MS0 gives Ra$_{2}$CaWO$_{6}$ (110) in Fm$\bar{3}$m (d$_{slab}$ = 12.0 Å) (remark: doubtful: it includes the strain energy of another functional's geometry) a surface energy per unit area of 1.02 J/m².

PBEsol predicts that the (100) surface of Ag2TeI4 in I4/m (8.0 Å film) has a surface energy per unit area of 0.21 J/m².